DFT results

In the lab, HfSi (Pnma) shows a formation enthalpy of -142 kJ/mol (298 K). FeB-type HfSi (Pnma) was studied in PET-MAD-S 1.6 (machine-learned potential), where its formation energy equals -0.9 eV atom⁻¹.

Within DFT (PBEsol), CsKAgSbCl6 (F-43m) is found to have a formation energy of -1.3 eV atom⁻¹.

Ba4F4I3Cl (I4mm) was studied in SevenNet-l3i5 (machine-learned potential), where its formation energy equals -3.1 eV atom⁻¹.

NbMo3Se8 (Pmm2) was studied in DFT (LDA), where its formation energy equals -0.7 eV atom⁻¹.

Within MACE-MPA-0 (machine-learned potential), ScGaN2 (Pmmn) is found to have a formation energy of -1.0 eV atom⁻¹.

Within DFT (PBEsol), HfSnS4 (Imma) is found to have a formation energy of -1.0 eV atom⁻¹.

Zn2AsBr (R3m) was studied in SevenNet-0 (machine-learned potential), where its formation energy equals -0.4 eV atom⁻¹.

RuIr2NiSi8 (P2/m) was studied in DFT (r2SCAN), where its formation energy equals -0.4 eV atom⁻¹.

Within DFT (PBE), MgCdZn4O6 (P3m1) is found to have a formation energy of -1.5 eV atom⁻¹.

Within MACE-MPA-0 (machine-learned potential), Ta3Al2SiC5 (P1) is found to have a formation energy of 0.0 eV atom⁻¹.

Within DFT (PBE), YLuAl2O6 (R32) is found to have a formation energy of -3.3 eV atom⁻¹.

Mo2Re (Fmmm) was studied in PET-OMAD-S (machine-learned potential), where its formation energy equals 0.1 eV atom⁻¹.